At the r²SCAN+rVV10 level, CaY<sub>3</sub>Pt<sub>2</sub> (No. 26) shows a G-modulus of 22 GPa and a Young's modulus of 60 GPa.

According to r²SCAN, Zr<sub>2</sub>CdTl (No. 123) has a G-modulus of 44 GPa and a Young's modulus of 115 GPa.

At the r²SCAN+rVV10 level, Y<sub>2</sub>Ti<sub>3</sub>O<sub>9</sub> (No. 33) shows a G-modulus of 99 GPa and a Young's modulus of 251 GPa.

At the r²SCAN level, CaCu<sub>5</sub> (No. 191) shows a G-modulus of 45 GPa and a Young's modulus of 117 GPa.

According to r²SCAN+rVV10, ErSiO (R-3m) has a G-modulus of 76 GPa and a Young's modulus of 188 GPa.

At the r²SCAN level, CuScS<sub>2</sub> (No. 156) shows a G-modulus of 41 GPa and a Young's modulus of 107 GPa.

At the r²SCAN level, rhombohedral KZn₂(BO₃)F₂ (R32, #155) shows a G-modulus of 24 GPa and a Young's modulus of 59 GPa.

According to r²SCAN, Y<sub>2</sub>Pt<sub>3</sub>Ga<sub>5</sub> (No. 36) has a G-modulus of 43 GPa and a Young's modulus of 114 GPa.

At the r²SCAN level, LiMn3O6 (C2/c) shows a G-modulus of 68 GPa and a Young's modulus of 172 GPa.

According to r²SCAN, Y<sub>3</sub>Cu<sub>2</sub>Ga<sub>7</sub> (No. 65) has a G-modulus of 61 GPa and a Young's modulus of 150 GPa.

At the r²SCAN+rVV10 level, Na2PdC2 (P-3m1) shows a G-modulus of 22 GPa and a Young's modulus of 57 GPa.

At the r²SCAN level, FeCo<sub>7</sub> (No. 225) shows a G-modulus of 93 GPa and a Young's modulus of 243 GPa.

According to r²SCAN, Cu<sub>2</sub>HgSiTe<sub>3</sub>Se (No. 8) has a G-modulus of 24 GPa and a Young's modulus of 63 GPa.

According to r²SCAN, BaAl<sub>4</sub>O<sub>7</sub> (No. 15) has a G-modulus of 51 GPa and a Young's modulus of 131 GPa.

According to r²SCAN, Pd<sub>5</sub>InAs (No. 123) has a G-modulus of 59 GPa and a Young's modulus of 157 GPa.

According to r²SCAN, Na8Si7O18 (R-3c) has a G-modulus of 70 GPa and a Young's modulus of 178 GPa.

At the r²SCAN level, InTi3N2 (P63/mmc) shows a G-modulus of 119 GPa and a Young's modulus of 292 GPa.

According to r²SCAN+U, CaCu<sub>3</sub>Sn<sub>4</sub>O<sub>12</sub> (No. 204) has a G-modulus of 97 GPa and a Young's modulus of 250 GPa.

According to r²SCAN+rVV10, Li<sub>2</sub>CaHfF<sub>8</sub> (No. 82) has a G-modulus of 32 GPa and a Young's modulus of 86 GPa.

According to r²SCAN, Zn<sub>2</sub>MnTa<sub>2</sub>O<sub>8</sub> (No. 15) has a G-modulus of 52 GPa and a Young's modulus of 140 GPa.

At the r²SCAN+U level, Cu<sub>4</sub>MnTe<sub>4</sub> (No. 121) shows a G-modulus of 21 GPa and a Young's modulus of 57 GPa.

According to r²SCAN+rVV10, spinel CuRh<sub>2</sub>Se<sub>4</sub> has a G-modulus of 26 GPa and a Young's modulus of 71 GPa.

At the r²SCAN level, Rb2LiTbCl6 (Fm-3m) shows a G-modulus of 13 GPa and a Young's modulus of 33 GPa.

At the r²SCAN level, Au<sub>6</sub>Cd<sub>8</sub>Al (No. 148) shows a G-modulus of 25 GPa and a Young's modulus of 68 GPa.